At the DFT-r2SCAN level, Sr(BF4)(PF6) in P-62m shows an electron effective mass of 0.66 m₀.
At the DFT-r2SCAN level, CsSbTeO6 in P312 shows an electron effective mass of 0.54 m₀.
According to DFT-r2SCAN, CdZn3Al8S16 in R3m has an electron effective mass of 0.46 m₀.
At the DFT-r2SCAN level, Na2LiRhH6 in P-3m1 shows an electron effective mass of 0.58 m₀.